{"compound": "LuSc2S3", "space_group": "P-3m1, trigonal", "method": "PET-OMat-S (machine-learned potential)", "volume [A^3/atom]": 18}
{"compound": "Cd2Zn2S3Se", "space_group": "Cmm2, orthorhombic", "system": "+3.6% uniaxial strain along [010]", "method": "HSE06", "calculated lowest direct bandgap [eV]": 2.188}
{"compound": "VNi2Si2", "space_group": "I4/mmm, tetragonal", "system": "on the lattice of TaNi2Si2", "method": "MACE-MPA-0 (machine-learned potential)", "lowest optical-branch frequency at the BZ center (negative for an imaginary mode) [1/cm]": 34.15}
{"compound": "InAl4P4As", "space_group": "R3m, rhombohedral", "method": "HSE06", "volume [A^3/atom]": 22}
{"compound": "SnGeSSe", "space_group": "R3m", "system": "+4.5% biaxial strain in the (0001) plane", "method": "HSE06", "calculated band gap [eV]": 0.6}
{"compound": "SrCaAuSb", "space_group": "F-43m", "method": "BEEF-vdW", "remark": "without LO-TO splitting", "highest-frequency Γ mode without LO–TO splitting [1/cm]": 139}
{"compound": "HgP2", "space_group": "Pna21", "method": "HISS", "volume [A^3/atom]": 23}
{"compound": "TiSiC2", "space_group": "R3m, rhombohedral", "method": "SevenNet-l3i5 (machine-learned potential)", "volume [A^3/atom]": 12}